Calculated properties

Within HSE, a substitutional magnesium impurity at the aluminum site next to a substitutional germanium impurity at the aluminum site (Mg_Al–Ge_Al) in wurtzite aluminum nitride in P6_3mc, #186 (charge -1, spin 1/2, about C1 symmetry, nucleus: Al with 4 N at 1.84 to 1.90 Å, 3.22 Å from the atom with the most spin) (remark: this charge is never the stable one; the isotropic part lacks core polarization) is found to have an isotropic ²⁷Al hyperfine coupling a of 22.2 MHz and an axial ²⁷Al hyperfine coupling b (A∥ = a + 2b) of 2.13 MHz.
Within r2SCAN on HSE06 geometries, a substitutional lanthanum impurity at the aluminum site next to a substitutional fluorine impurity at the oxygen site (La_Al–F_O) in α-alumina (charge 0, spin 1/2, about C1 symmetry, nucleus: Al with 5 O at 1.81 to 2.03 Å, with the most spin) (remark: this charge is never the stable one; the isotropic part lacks core polarization) is found to have an isotropic ²⁷Al hyperfine coupling a of 665 MHz and an axial ²⁷Al hyperfine coupling b (A∥ = a + 2b) of 30.7 MHz.